Simulation summary

According to DFT-PBEsol, Ag3NbS4 in P-43m, cubic has a lowest optical phonon frequency at Γ (imaginary shown as negative) of 50.68 cm^-1, a relative permittivity εr (electronic contribution, averaged over directions) of 5.346, a long-wavelength index of refraction (isotropic average) of 2.312 and an optical birefringence (extraordinary minus ordinary) of 0.000. At the PET-OMat-S (machine-learned potential) level, Mg2ZnBN3 in P63/mmc, hexagonal shows a lowest optical phonon frequency at Γ (imaginary shown as negative) of 42.42 cm^-1.